First-principles data

r2SCAN+rVV10 run on (101) surface of α-cristobalite SiO2 with 4.9 Q³ silanols per nm², reaction O-InMe2* + O → O-InMe(CH2)* + OH (hydrogen abstraction by a radical; following O-H* + InMe3 → O-InMe2* + CH4; the grafted In is bonded to one O and one OH of the surface), A_cell = 1.63 nm² finished: slab HOMO energy vs. vacuum after reaction (any gas-phase product removed) = -6.52 eV, vacuum-aligned lowest empty level of the slab after reaction and purge of any gaseous product = -3.47 eV, difference in surface-normal dipole per cell, reacted surface without any gaseous product minus the step's starting surface (positive towards the vacuum) = 0.05 e Å